With AM05, we obtain for molybdenum gallium carbide (Mo₂GaC) (R3m) a computed band gap of 0.00 eV. Experiment gives Mo2GaC (MAX phase, P63/mmc) a band gap of 0 eV (a metal, no gap).
Calculations on scandium gallium aluminum nitride (Sc₂GaAlN₄) (P4/mmm) with PBEsol yield a mean electron effective mass of 0.30 m_e.